Q: What does r²SCAN with independent particles and HSE06's gap give for Ga₂Te₃ (gallium(III) telluride) in Cc?
A: The variation of the optical absorption onset with polarisation is 0.21 eV, the high-frequency dielectric constant ε∞ in the independent-particle approximation is 10.01, the theoretical maximum solar cell efficiency for a film 500 nm thick is 18.9 % and the optical absorption coefficient α at 589 nm is 7.65 per μm.

Task: estimate the HSE result for Ba₂ZnN₂ in I4/mmm.
Answer: computed minimum direct band gap 1.34 eV

Task: estimate the r²SCAN result for K₂SnS₃ (potassium trithiostannate) in P1̄.
Answer: volume per atom 30.2 Å3/atom

Q: What does r²SCAN give for Ac₆IrO₁₂ in R3̄?
A: The crystallographic density Dx is 8.67 g/cc, the energy above the convex hull of competing phases is 9 meV atom⁻¹ and the atomization energy per atom is 6.33 eV per atom.

Q: What does r²SCAN give for CsTlPb in Imma?
A: The compression modulus is 20 GPa.

Q: What does r²SCAN+U give for CuRu2V3O12 in P-1?
A: The formation enthalpy is -1.76 eV per atom.

Task: estimate the r²SCAN result for InGeO₃ in P3̄1m.
Answer: crystallographic density Dx 5.35 g/cc, energy above the convex hull of competing phases 84 meV atom⁻¹ and atomization energy per atom 4.60 eV per atom

Task: estimate the r²SCAN result for monazite-type strontium selenate.
Answer: crystallographic density Dx 4.38 g/cc, energy above the convex hull of competing phases -141 meV atom⁻¹ and atomization energy per atom 4.47 eV per atom
Experiment gives it a density of 4.23 g/cm³ (monoclinic).

Q: What does r²SCAN give for CaCu₃Mn₂Ru₂O₁₂ in Pn3̄?
A: The crystallographic density Dx is 6.22 g/cc, the energy above the convex hull of competing phases is 14 meV atom⁻¹, the atomization energy per atom is 4.89 eV per atom and the total density of states (TDOS) at EF is 0.22 per eV per atom.

Task: estimate the r²SCANh, of the electrons alone, at long wavelengths result for HgWO4 in C2/c.
Answer: Δn 0.246 and refractive index n 2.105

Q: What does the Bethe-Salpeter equation for an X-ray absorption spectrum (on r²SCAN's bands) give for (NO₂)TaF₆ in Cmmm (remark: at one of F's 2 sites)?
A: The BSE-calculated cross-section σ at the first peak of the fluorine K-edge NEXAFS spectrum is 1.58 Mb.

Q: What does r²SCANh give for perovskite SrBiO₃?
A: The net magnetic moment μ is 0.00 Bohr magnetons per atom.